Computed values

r2SCAN predicts that Y6PdPtAg4 (#139) has a volume of 23 Å³/atom.